Computed values

Within r²SCAN on HSE06 geometries, a pair made of Si at a substitutional site and a H interstitial defect in Ge (at the measured lattice, charge 0, spin 1/2, about C3v symmetry, nucleus: Ge with 4 Ge at 2.44 to 2.45 Å, 7.66 Å from the atom with the most spin, mean of 3 alike) (remark: this charge is never the stable one; probably depends on the cell's size; the isotropic part lacks core polarization) is found to have an isotropic ⁷³Ge hyperfine constant of -8.75 MHz and a ⁷³Ge axial hyperfine parameter b (defined by A∥ = a + 2b) of -0.16 MHz.
Within harmonic transition-state theory on rev-vdW-DF2, the step HCOOH* → COOH* + H* on hfac-precovered Ru(0001) (1.3 hfac/nm²) (1.59 nm² cell, hfac: hexafluoroacetylacetonate) (remark: this method missed its lab check on clean surfaces' barriers; any barrier to entering the layer is left out) is found to have a log10(s$_{r}$) at 300 °C, with s$_{r}$ the reactive sticking coefficient without blocking by the layer of 0.0.
Within RPBE, a single Bi adatom on the Rh(110) surface (remark: the same calculation in r2SCAN+rVV10 missed its lab check on metal adatoms) is found to have an E$_{ads}$ (vs. isolated atom, negative = bound) of -4.158 eV.
Within r²SCAN+rVV10, an adsorbed Co5 cluster on an α-cristobalite SiO$_{2}$(101) slab with areal densities of 2.4 nm⁻² for OSi(CH3)3 and 2.4 nm⁻² for OH (unreacted with the surface) (remark: this method missed its lab check; may include a change of the surface itself; an atom lies within the surface; rests on an intact structure that is metastable against reacting with the surface; the flat form may be barely stable, or a saddle; the flat form isn't level) is found to have a heaped or upright minus flat-lying energy difference of -1.44 eV.
the gas-phase dissociation TiH(iPr)3⁻ → Ti(iPr)3 + H⁻ was studied in ωB97M-V//ωB97X-D3(BJ) (remark: not checked against measurements), where its dissociation energy D_0 equals 3.01 eV.
CH$_{2}$NH(a) → CH$_{2}$N(a) + H(a) on RuAl(110)-Al/Ru was studied in r²SCAN+rVV10//rev-vdW-DF2 (remark: not checked against measurements; the slab's lower magnetic state isn't used), where its Δ$_{r}$E for separately adsorbed species equals -0.63 eV.
Within r²SCAN with semicore states, an O atom (bonded to 1 Ga and 2 Zn at 1.80 to 1.97 Å) in amorphous Ga-Zn oxide (Ga:Zn = 2:1) (defect-free, quenched sample 7) (remark: such values missed their lab check; a learned potential made the glass) is found to have a ¹⁷O quadrupolar coupling constant C_Q of 4.26 MHz.
the wet-etch step in which aqueous F⁻ together with NH$_{4}$⁺ breaks the Si-Ge bond of SiH$_{3}$-GeH$_{3}$ (cluster model for SiGe) (3 further explicit waters, etchant at 1 mol/L, its parts already together, associative path) was studied in PBE0-D3(BJ)/SMD//B3LYP-D4 (remark: this method missed its lab check), where its ΔG of the reactant complex vs. separated reactants (25 °C) equals 29.3 kJ/mol, its G(TS1) − G(separated reactants) for Si–F formation at 25 °C equals 67.2 kJ/mol, its free energy of intermediate 1 (adduct) at 25 °C with respect to the separated reactants equals 48.9 kJ/mol, its G(INT2) − G(separated reactants) at 25 °C (bond broken, new group on the center) equals 69.7 kJ/mol, its free-energy change for forming the third intermediate (cleaved bond, new group at the reaction centre) from the separated reactants at 25 °C equals 74.8 kJ/mol and its G$_{rel}$ of the 4th TS (H transfer, 25 °C, zero at separated reactants) equals 80.2 kJ/mol.
H interstitial adjacent to the In-terminated InAs(001)/Al$_{2}$O$_{3}$ interface (2.1 Å into the InAs from interface 2, the lower cation-terminated (001) face of InAs against Al2O3, bonded to 1 As at charge +1, bonded to 1 In at charge -1, Fermi level at the VBM of InAs, against H2 molecules) was studied in HISS (remark: one site in one model; includes a wider rearrangement of the stack; a charge may be bound only by the small cell; not checked against measurements), where its formation energy, charge state 0 equals 0.82 eV.
Within HSE06, Ga on Si's site near the interface of SiO2 on the polar faces of Al0.25Ga0.75N (2.0 Å into the amorphous SiO2 from interface 2, the N face, (000-1), of Al0.25Ga0.75N against SiO2, at a site bonded to 1 N + 3 O) (remark: one site in one model; one charge is only metastable; not converged with the cell's size; a broken-symmetry spin state; this method missed its lab check) is found to have a Fermi level position above the Al$_{0.25}$Ga$_{0.75}$N VBM where the stable charge state changes between +1 and 0 of -0.02 eV, a (+1/0) charge transition level below the CBM of Al$_{0.25}$Ga$_{0.75}$N of 3.74 eV, a thermodynamic transition level ε(+1/0) relative to the valence band maximum of amorphous SiO$_{2}$ of 0.83 eV and a thermodynamic transition level (+1/0), energy below the conduction band minimum of amorphous SiO$_{2}$ of 6.64 eV.
An O atom (bonded to 1 In and 2 Zn; 2.74 Å from the defect) at an O vacancy (charge +2; the missing O was bonded to 4 Zn; nearest metals Zn at 2.1 Å, Zn at 2.6 Å, Zn at 2.8 Å, Zn at 2.9 Å and Ga at 3.5 Å) in amorphous In-Ga-Zn oxide (In:Ga:Zn = 1:3:6) was studied in LAK on r²SCAN geometries (remark: such values missed their lab check; a learned potential made the glass), where its ¹⁷O quadrupolar coupling constant C_Q equals 3.92 MHz.
A pair made of an O interstitial defect and an Al-site vacancy in Al$_{3}$Ti [I4/mmm] (vacancy on the 4d Al site, in a hole beside the vacant site, D022 structure) was studied in PBEsol + defect scattering theory (remark: not checked against measurements), where its average residual resistivity per at.% over crystal directions, dilute limit equals 25.4 μΩ cm per at.%.
Within RPBE ΔSCF on r²SCAN+rVV10 geometries, an O atom (in OH; bonded to H, and to 3 Pd of the surface) of the adsorbed product of the step H2O → OH* + H* (H2O dissociates at a bond to H) on pristine palladium (111) substrate (coverage 0.95 per nm²) (remark: not checked against measurements; the product may have lower forms) is found to have a XPS chemical shift of O 1s vs. O bonded to 2 H in H$_{2}$O(g) (adsorbate-free surface work function added) of -4.27 eV.
Within HSE06 at r²SCAN's lattice, a pair made of Zn-site Al and Zn-site Li in ZnO (charge 0, Cs symmetry) is found to have an average Al–O bond length over 4 bonds to the defect Al of 1.788 Å and an average Li–O bond length over 3 bonds to the defect Li of 1.948 Å.
A Pt interstitial defect in α-quartz GeO$_{2}$ was studied in HSE06, where its nearest-neighbour Pt–O distance, charge state +3 equals 1.94 Å, its nearest-neighbour Pt–O distance, charge state +2 equals 2.01 Å, its nearest-neighbour Pt–O distance, charge state +1 equals 2.04 Å and its nearest-neighbour Pt–O distance, charge state 0 equals 2.01 Å.
H$_{3}$O⁺-assisted cleavage of the Zr–O bond by HF in water for the ZrF$_{3}$-OZr(OH)$_{3}$ cluster model of ZrO$_{2}$ (3 further explicit waters, etchant at 1 mol/L, its parts already together, a path on which the metal first binds the new group) was studied in r²SCAN-D4/SMD//B3LYP-D4 (remark: this method missed its lab check; includes the metal's uptake of water; the metal may hold too few waters; forms with a further bridge, which can be much lower, were left out), where its ΔG‡(TS1) vs. separated reactants (Zr–F formation + H transfer, 25 °C) equals -95.0 kJ/mol, its free energy at 25 °C of the intermediate with the bond unbroken and a new non-aqua ligand on the metal centre, relative to the isolated reactants equals -159.2 kJ/mol and its G(TS2) − G(separated reactants) for the Zr–O bond-breaking step at 25 °C equals -120.5 kJ/mol.
Within r2SCAN, an O atom (bonded to 2 In and 2 Zn; 3.19 Å from the defect) at an O vacancy (charge +2; the missing O was bonded to 4 Zn; nearest metals Zn at 1.8 Å, Zn at 1.9 Å, Zn at 2.0 Å, Zn at 2.1 Å and Zn at 3.0 Å) in amorphous In-Zn oxide (In:Zn = 1:3) (remark: not checked against measurements; a learned potential made the glass; without the cell's charged background, about 0.2 eV higher per unit of positive charge; with the core hole its sign may differ) is found to have an initial-state ΔBE(O 1s) vs. the O mean in the defect-free film of 0.41 eV and a change in the atom's initial-state O 1s binding energy on introducing the defect of 0.16 eV.
Within PBE0-D4//rev-vdW-DF2, the sublimation 1/2 Ga2(C3H7S)6(s) → GaC9H21S3(g) (C3H7S has SMILES CC(C)[S-]) (molecular crystal, space group P-1, 1 formula unit per primitive cell, hypothetical packing copied from the Al analogue, an ordered model of a disordered crystal) (remark: the same calculation in rev-vdW-DF2 missed its lab check on differences between like compounds) is found to have an enthalpy of sublimation at 298 K of 139.2 kJ/mol.
Within r²SCAN+rVV10, S replacing O near the interface of amorphous HfO$_{2}$ on a single WS$_{2}$ layer (3.0 Å into the amorphous HfO2 from interface 1, at a site bonded to 3 Hf) (remark: one site in one model; includes a wider rearrangement of the stack; not converged with the cell's size; the same calculation in HSE06 missed its lab check) is found to have an ε(+4/0) − E$_{VBM}$ (monolayer WS$_{2}$) of 0.62 eV.
A pair made of Ga-site Be and a Ga-site vacancy in GaN (net spin 2 μB at charge -2 and 1 μB at charge -3) was studied in HISS + one-dimensional multiphonon theory with HSE06 coupling (remark: the pair isn't bound at some charges; from an extrapolated curve; other routes probably dominate; such values missed their lab check badly, and real capture can be far faster), where its direct non-radiative multiphonon capture cross-section for holes at 300 K, defect initially in charge state -3 equals 7.3e-24 cm².
The etch step *Ga + *AsH2 + HBr(g) → *Ga-Br + AsH3(g) (HBr turning AsH2 into AsH3; once the site has reacted with 2 HBr) on clean (110) facet of GaAs (1.35 nm² cell) was studied in RPBE//r²SCAN+rVV10 (remark: not checked against measurements), where its adsorption energy E$_{ads}$ before reaction (negative = exothermic) equals -0.07 eV, its ΔE$_{rxn}$ with reactants and products at infinite separation equals -0.27 eV, its reaction energy from separated reactants to separated products at the most favorable site found equals -0.61 eV and its energy change on forming the adsorbed products from the separated reactants equals -0.55 eV.
Within HISS, N on O's site near the interface of amorphous SiO2 on amorphous InGaZnO4 (1.3 Å into the amorphous InGaZnO4 from interface 1, at a site bonded to 1 Ga + 2 In) (remark: one site in one model; includes a wider rearrangement of the stack; not converged with the cell's size; the same calculation in HSE06 missed its lab check) is found to have a spacing of the (q/q−1) and (q+1/q) charge transition levels, U_eff = ε(q/q−1) − ε(q+1/q), at q = +2 of -0.10 eV and a spacing of the (q/q−1) and (q+1/q) charge transition levels, U_eff = ε(q/q−1) − ε(q+1/q), at q = +1 of -0.96 eV.
Within ωB97M-V//ωB97X-D3(BJ), the reactant complex of the gas-phase ligand exchange ScH2Cl + SiH4 → ScH3 + SiH3Cl (singlet) (remark: not checked against measurements) is found to have an enthalpy at 298 K with respect to the infinitely separated reactants of -30.9 kJ/mol.
Within r²SCAN ΔSCF on r²SCAN+rVV10 geometries, a Cl atom (bonded to Si of the surface) of reacted Si2Cl6 (split into Cl5Si2 (on Ge) and Cl (on Si)) on bare Si0.5Ge0.5(100), with buckled dimers (p(2×2)) (coverage 0.82 per nm²) (remark: its lab check passed, but had no case like this; one random arrangement of the alloy; other products may be lower) is found to have an E$_{B}$(Cl 2p3/2) (adsorbate-free surface E$_{vac}$ = 0, calibrated to one experimental line) of 203.92 eV.